DFT results

Measurements on CuSbS2 (Pnma) find a band gap of 1.5 eV.
Task: estimate the DD-RSH-CAM with spin-orbit coupling result for chalcostibite CuSbS2 (Pnma) (on the r2SCAN+rVV10 structure).
Answer: computed band gap 1.77 eV

As measured, ZnSiP2 (I-42d) has a band gap of 2.14 eV (124 K, pseudodirect or indirect, weak, E perpendicular to c, possibly defect-related, absorption).
Q: What does PBE give for chalcopyrite ZnSiP$_{2}$ (I$\bar{4}$2d, No. 122)?
A: The computed band gap is 1.35 eV.

Experimentally, Y2S3 (P21/m) has a band gap of 2.58 eV (monoclinic).
Task: estimate the G0W0@r2SCAN result for delta-Y$_{2}$S$_{3}$ (on the r2SCAN structure).
Answer: computed band gap 2.91 eV

Task: estimate the HSE06 with spin-orbit coupling result for BaHgS$_{2}$ (Pmc2$_{1}$, No. 26) (on the r2SCAN+rVV10 structure).
Answer: computed band gap 1.94 eV

As measured, ZnIn2Te4 (I-4) has a band gap of 1.4 eV (indirect, photoconductivity).
Q: What does HSE06, corrected for spin-orbit coupling give for ZnIn2Te4 (I-4)?
A: The computed band gap is 1.41 eV.

Q: What does HSE06 give for BaMn$_{2}$P$_{2}$ (I4/mmm, No. 139)?
A: The computed band gap is 1.11 eV.

Task: estimate the HSE06 with spin-orbit coupling result for BiVO2(SeO3)2 (P21/c) (on the r2SCAN structure).
Answer: computed band gap 3.44 eV

Task: estimate the PBE0 result for Rb$_{2}$In$_{2}$(Te$_{4}$O$_{10}$)(TeO$_{3}$)$_{2}$ (P$\bar{1}$, No. 2) (on the r2SCAN structure).
Answer: computed band gap 5.05 eV